Crystal, Symmetry, Case, Method, Remark, Result
BaMnAsF, P4/nmm, "(100) surface, ending in BaMnAsF over BaMnAsF", DFT-r2SCAN, -, filled surface states above valence top 0.12 eV; empty surface states below conduction bottom 0.11 eV; tensile surface stress averaged over directions -0.2 N/m
BaS2C2N2, C2/c, "(001) surface plane, N termination above C", DFT-r2SCAN, -, filled surface states above valence top 0.20 eV; tensile surface stress averaged over directions 0.2 N/m
monoclinic Ga2CaO4, -, "(100) surface plane, O termination above Ca", DFT-r2SCAN, -, filled surface states above valence top 0.69 eV; tensile surface stress averaged over directions -0.3 N/m
Ca2HfO4, Pbam, "(110) surface, ending in Ca over O", DFT-r2SCAN, -, filled surface states above valence top 0.13 eV; empty surface states below conduction bottom 1.56 eV; tensile surface stress averaged over directions -0.4 N/m
CuSr2F6, Cmce, "(001) surface plane, half a layer of F termination above 2 F and Sr2Cu", DFT-r2SCAN, -, filled surface states above valence top 0.17 eV; tensile surface stress averaged over directions 1.3 N/m
BaKAsO4, Pnma, "(100) surface plane, K termination above O, 2 O, As and BaO", DFT-r2SCAN, -, filled surface states above valence top 0.76 eV; empty surface states below conduction bottom 0.14 eV; tensile surface stress averaged over directions 0.2 N/m
Al2Si2O5(OH)4, Cc, "(010) surface, ending in SiO (out of AlSiO2H) over O, O, H, AlOH (out of AlSiO2H) and SiO2", r2SCAN+rVV10, -, filled surface states above valence top 1.03 eV; tensile surface stress averaged over directions -1.0 N/m
K2NaCo(CN)6, P21/c, "(001) surface, ending in N over K and C", DFT-r2SCAN, -, filled surface states above valence top 0.21 eV; tensile surface stress averaged over directions -0.1 N/m
YAsP4, P2_1/m, "(010) surface plane, half a layer of YAs termination above P", DFT-r2SCAN, -, filled surface states above valence top 0.40 eV; tensile surface stress averaged over directions 1.0 N/m
CuErSrS3, Cmcm, "(011) surface plane, Cu termination above S", DFT-r2SCAN, 4f levels left out, filled surface states above valence top 0.67 eV; tensile surface stress averaged over directions 1.2 N/m
CsBa2Cr2F11, I4/mmm, "(103) surface, ending in half a plane of F over 2 F", r2SCAN+U, -, filled surface states above valence top 1.00 eV; empty surface states below conduction bottom 1.43 eV; tensile surface stress averaged over directions 0.2 N/m
ZnK2Cl4, Pna2_1, "(110) surface plane, 2 Cl termination above K", r2SCAN+rVV10, -, filled surface states above valence top 0.42 eV; tensile surface stress averaged over directions 0.0 N/m
ordered Mg0.5Cd0.5Te0.25Se0.75, C2, "(001) surface plane, half a layer of Te termination above Cd", r2SCAN+rVV10, -, filled surface states above valence top 1.35 eV; tensile surface stress averaged over directions 0.3 N/m
Ba3B6O11F2, P2_1, "(100) surface plane, O termination above 2 Ba", DFT-r2SCAN, -, filled surface states above valence top 0.27 eV; tensile surface stress averaged over directions 0.0 N/m
CrSO4F, C2/c, "(10-1) surface plane, O termination above CrSO2F", r2SCAN+U, -, filled surface states above valence top 0.35 eV; empty surface states below conduction bottom 0.52 eV; tensile surface stress averaged over directions 0.3 N/m
Cr2S3O12, R-3, "(01-12) surface plane, O termination above O and O", r2SCAN+U, -, filled surface states above valence top 0.32 eV; empty surface states below conduction bottom 0.62 eV; tensile surface stress averaged over directions 0.4 N/m
CoSr2N2, I4/mmm, "(101) surface plane, Sr termination above N", DFT-r2SCAN, -, filled surface states above valence top 0.16 eV; tensile surface stress averaged over directions 0.3 N/m
VUCsO6, P2_1/c, "(001) surface plane, O termination above O and U", DFT-r2SCAN, -, filled surface states above valence top 0.20 eV; tensile surface stress averaged over directions 0.1 N/m
Sb6O15S2, Ccc2, "(110) surface plane, half a layer of O termination above S (out of OS), O, O (out of OS), O, Sb, half a layer of O and Sb", DFT-r2SCAN, -, filled surface states above valence top 0.53 eV; empty surface states below conduction bottom 0.17 eV; tensile surface stress averaged over directions -0.1 N/m
FeYSr3O6, R-3c, "(11-20) surface plane, 2 Sr termination above 2 O", r2SCAN+U, -, filled surface states above valence top 0.32 eV; tensile surface stress averaged over directions 0.5 N/m
y-Y2Si2O7, -, "(103) surface plane, SiO2 termination above Y2O3", DFT-r2SCAN, -, filled surface states above valence top 1.11 eV; empty surface states below conduction bottom 1.38 eV; tensile surface stress averaged over directions 0.6 N/m
farringtonite-type Co3P2O8, -, "(011) surface plane, O (out of PO) termination above Co, O, P (out of PO) and O", r2SCAN+U, -, filled surface states above valence top 0.23 eV; empty surface states below conduction bottom 0.13 eV; tensile surface stress averaged over directions 0.9 N/m
BaMg2Si2O7, C2/c, "(11-2) surface, ending in Ba over BaO and 4 O", DFT-r2SCAN, -, filled surface states above valence top 0.92 eV; empty surface states below conduction bottom 0.53 eV; tensile surface stress averaged over directions -0.3 N/m
Sr2MnTeO6, I4/m, "(121) surface, ending in half a plane of Te over SrO", r2SCAN+U, -, filled surface states above valence top 0.38 eV; empty surface states below conduction bottom 0.54 eV; tensile surface stress averaged over directions 1.2 N/m